Simulation summary

| crystal | space group | method | remark | E<sub>form</sub> [eV atom⁻¹] |
|---|---|---|---|---|
| Cu<sub>4</sub>P<sub>2</sub>BrCl | I-4 | vdW-DF2 | doubtful: it includes the strain energy of another functional's geometry | -0.17 |
| Cr<sub>3</sub>As | Pm-3n | RPA@r2SCAN | - | -0.12 |